First-principles data

MgNiP in Pnma by r²SCAN -> r2SCAN plasma frequency 3.89 eV, ρ(300 K) for 8 nm × 8 nm wire from r2SCAN 27.2 micro-ohm cm, phonon-limited resistivity at 77 K from the Ziman formula (r2SCAN) 4.61 micro-ohm cm, τ_Drude (300 K, r2SCAN) 10.3 fs, temperature coefficient of resistivity (TCR) due to electron-phonon scattering at 300 K 0.372 % per K, r2SCAN electrical resistivity anisotropy ratio (max/min) 4.33
PtAu in R-3m by the bands' velocities (r2SCAN, with PBEsol's spin-orbit correction) -> r2SCAN plasma frequency 6.13 eV
B2 ScAg by r²SCAN -> r2SCAN plasma frequency 5.37 eV, ρ(300 K) for 8 nm × 8 nm wire from r2SCAN 27.2 micro-ohm cm, phonon-limited resistivity at 77 K from the Ziman formula (r2SCAN) 4.23 micro-ohm cm, τ_Drude (300 K, r2SCAN) 8.3 fs, temperature coefficient of resistivity (TCR) due to electron-phonon scattering at 300 K 0.346 % per K, r2SCAN electrical resistivity anisotropy ratio (max/min) 1.00
Sc6AsS3 in P21/m by r²SCAN -> r2SCAN plasma frequency 1.70 eV, ρ(300 K) for 8 nm × 8 nm wire from r2SCAN 158.9 micro-ohm cm, phonon contribution to the electrical resistivity at 77 K (Ziman formula) 20.76 micro-ohm cm, τ_Drude (300 K, r2SCAN) 11.4 fs, temperature coefficient of the phonon-limited resistivity at 300 K in r2SCAN 0.374 % per K, r2SCAN electrical resistivity anisotropy ratio (max/min) 1.41
orthorhombic calcium zinc silicide (Ca2Zn2Si3) in Cmcm by r²SCAN -> r2SCAN plasma frequency 2.35 eV, ρ(300 K) for 8 nm × 8 nm wire from r2SCAN 59.0 micro-ohm cm, phonon-limited resistivity at 77 K from the Ziman formula (r2SCAN) 14.57 micro-ohm cm, τ_Drude (300 K, r2SCAN) 10.1 fs, temperature coefficient of the phonon-limited resistivity at 300 K in r2SCAN 0.362 % per K, r2SCAN electrical resistivity anisotropy ratio (max/min) 4.42
trigonal sodium zirconium telluride (NaZr3Te6) in P-3m1 by the bands' velocities (r2SCAN, with PBEsol's spin-orbit correction) -> r2SCAN plasma frequency 2.31 eV
orthorhombic zirconium niobium boride (ZrNbB3) in Cmcm by r²SCAN -> r2SCAN plasma frequency 4.12 eV, ρ(300 K) for 8 nm × 8 nm wire from r2SCAN 28.5 micro-ohm cm, phonon-limited resistivity at 77 K from the Ziman formula (r2SCAN) 0.59 micro-ohm cm, τ_Drude (300 K, r2SCAN) 29.2 fs, temperature coefficient of the phonon-limited resistivity at 300 K in r2SCAN 0.485 % per K, r2SCAN electrical resistivity anisotropy ratio (max/min) 1.37
NdMg in Pm-3m by r²SCAN -> r2SCAN plasma frequency 3.44 eV, ρ(300 K) for 8 nm × 8 nm wire from r2SCAN 70.5 micro-ohm cm, phonon-limited resistivity at 77 K from the Ziman formula (r2SCAN) 12.13 micro-ohm cm, τ_Drude (300 K, r2SCAN) 6.8 fs, temperature coefficient of the phonon-limited resistivity at 300 K in r2SCAN 0.348 % per K, r2SCAN electrical resistivity anisotropy ratio (max/min) 1.00
orthorhombic titanium niobium boride (TiNbB2) in Amm2 by r²SCAN -> r2SCAN plasma frequency 4.77 eV, ρ(300 K) for 8 nm × 8 nm wire from r2SCAN 13.4 micro-ohm cm, phonon-limited resistivity at 77 K from the Ziman formula (r2SCAN) 0.68 micro-ohm cm, τ_Drude (300 K, r2SCAN) 15.9 fs, temperature coefficient of resistivity (TCR) due to electron-phonon scattering at 300 K 0.483 % per K, r2SCAN electrical resistivity anisotropy ratio (max/min) 3.29
Zr2InC MAX phase in P63/mmc by r²SCAN -> r2SCAN plasma frequency 3.84 eV, ρ(300 K) for 8 nm × 8 nm wire from r2SCAN 21.4 micro-ohm cm, phonon-limited resistivity at 77 K from the Ziman formula (r2SCAN) 2.02 micro-ohm cm, τ_Drude (300 K, r2SCAN) 21.8 fs, temperature coefficient of the phonon-limited resistivity at 300 K in r2SCAN 0.393 % per K, r2SCAN electrical resistivity anisotropy ratio (max/min) 5.70
monoclinic zirconium tantalum carbide (Zr5TaC6) in C2/m by r²SCAN -> r2SCAN plasma frequency 4.46 eV, ρ(300 K) for 8 nm × 8 nm wire from r2SCAN 41.8 micro-ohm cm, phonon-limited resistivity at 77 K from the Ziman formula (r2SCAN) 1.33 micro-ohm cm, τ_Drude (300 K, r2SCAN) 14.0 fs, temperature coefficient of the phonon-limited resistivity at 300 K in r2SCAN 0.491 % per K, r2SCAN electrical resistivity anisotropy ratio (max/min) 1.07
tetragonal Zr-Pd-Ga compound Zr4PdGa in I422 by r²SCAN -> r2SCAN plasma frequency 2.71 eV, ρ(300 K) for 8 nm × 8 nm wire from r2SCAN 58.5 micro-ohm cm, phonon-limited resistivity at 77 K from the Ziman formula (r2SCAN) 18.98 micro-ohm cm, τ_Drude (300 K, r2SCAN) 6.4 fs, temperature coefficient of resistivity (TCR) due to electron-phonon scattering at 300 K 0.352 % per K, r2SCAN electrical resistivity anisotropy ratio (max/min) 3.83
orthorhombic titanium gallium nitride (Ti4GaN2) in Cmcm by r²SCAN -> r2SCAN plasma frequency 3.07 eV, ρ(300 K) for 8 nm × 8 nm wire from r2SCAN 26.4 micro-ohm cm, phonon-limited resistivity at 77 K from the Ziman formula (r2SCAN) 2.95 micro-ohm cm, τ_Drude (300 K, r2SCAN) 14.4 fs, temperature coefficient of the phonon-limited resistivity at 300 K in r2SCAN 0.431 % per K, r2SCAN electrical resistivity anisotropy ratio (max/min) 4.07
Pr2IrZn in P21/m by r²SCAN -> r2SCAN plasma frequency 3.60 eV, ρ(300 K) for 8 nm × 8 nm wire from r2SCAN 59.6 micro-ohm cm, phonon-limited resistivity at 77 K from the Ziman formula (r2SCAN) 12.82 micro-ohm cm, τ_Drude (300 K, r2SCAN) 6.3 fs, temperature coefficient of the phonon-limited resistivity at 300 K in r2SCAN 0.343 % per K, resistivity anisotropy ρ_max/ρ_min 1.83
Y2MgAg3 in P-3m1 by r²SCAN -> r2SCAN plasma frequency 3.51 eV, ρ(300 K) for 8 nm × 8 nm wire from r2SCAN 70.5 micro-ohm cm, phonon-limited resistivity at 77 K from the Ziman formula (r2SCAN) 12.34 micro-ohm cm, τ_Drude (300 K, r2SCAN) 7.1 fs, temperature coefficient of the phonon-limited resistivity at 300 K in r2SCAN 0.342 % per K, r2SCAN electrical resistivity anisotropy ratio (max/min) 1.20
Ho6ScSe8 in Fm-3m by r²SCAN -> r2SCAN plasma frequency 4.39 eV, ρ(300 K) for 8 nm × 8 nm wire from r2SCAN 44.8 micro-ohm cm, phonon contribution to the electrical resistivity at 77 K (Ziman formula) 7.18 micro-ohm cm, τ_Drude (300 K, r2SCAN) 7.1 fs, temperature coefficient of the phonon-limited resistivity at 300 K in r2SCAN 0.347 % per K, r2SCAN electrical resistivity anisotropy ratio (max/min) 1.00
Y3ThN4 in Cmmm by the bands' velocities (r2SCAN, with PBEsol's spin-orbit correction) -> r2SCAN plasma frequency 4.45 eV
orthorhombic copper selenide (Cu2Se3) in Pmma by r²SCAN -> r2SCAN plasma frequency 3.42 eV, ρ(300 K) for 8 nm × 8 nm wire from r2SCAN 61.8 micro-ohm cm, phonon-limited resistivity at 77 K from the Ziman formula (r2SCAN) 14.01 micro-ohm cm, electron mean free time in the Drude model at 300 K 6.1 fs, temperature coefficient of the phonon-limited resistivity at 300 K in r2SCAN 0.347 % per K, r2SCAN electrical resistivity anisotropy ratio (max/min) 1.64
tetragonal La-Hf-Rh compound LaHfRh in P4/nmm by the bands' velocities (r2SCAN, with PBEsol's spin-orbit correction) -> r2SCAN plasma frequency 4.30 eV
monoclinic Pd8Ge2Si in C2/m by r²SCAN -> r2SCAN plasma frequency 4.77 eV, ρ(300 K) for 8 nm × 8 nm wire from r2SCAN 23.3 micro-ohm cm, phonon-limited resistivity at 77 K from the Ziman formula (r2SCAN) 3.81 micro-ohm cm, τ_Drude (300 K, r2SCAN) 11.4 fs, temperature coefficient of the phonon-limited resistivity at 300 K in r2SCAN 0.349 % per K, resistivity anisotropy ρ_max/ρ_min 2.42
hexagonal Sc-Pt-In compound Sc3Pt2In3 in P-62m by r²SCAN -> r2SCAN plasma frequency 4.24 eV, ρ(300 K) for 8 nm × 8 nm wire from r2SCAN 19.6 micro-ohm cm, phonon-limited resistivity at 77 K from the Ziman formula (r2SCAN) 5.37 micro-ohm cm, τ_Drude (300 K, r2SCAN) 9.1 fs, temperature coefficient of the phonon-limited resistivity at 300 K in r2SCAN 0.355 % per K, resistivity anisotropy ρ_max/ρ_min 3.07
ZrNbC2 in R-3m by r²SCAN -> r2SCAN plasma frequency 5.69 eV, ρ(300 K) for 8 nm × 8 nm wire from r2SCAN 35.0 micro-ohm cm, phonon-limited resistivity at 77 K from the Ziman formula (r2SCAN) 2.10 micro-ohm cm, τ_Drude (300 K, r2SCAN) 6.6 fs, temperature coefficient of the phonon-limited resistivity at 300 K in r2SCAN 0.449 % per K, r2SCAN electrical resistivity anisotropy ratio (max/min) 1.19
monoclinic scandium bismuth telluride (Sc6Bi5Te) in C2/m by the bands' velocities (r2SCAN, with PBEsol's spin-orbit correction) -> r2SCAN plasma frequency 2.89 eV
hexagonal Ta3SiC2 in P63/mmc by the bands' velocities (r2SCAN, with PBEsol's spin-orbit correction) -> r2SCAN plasma frequency 4.61 eV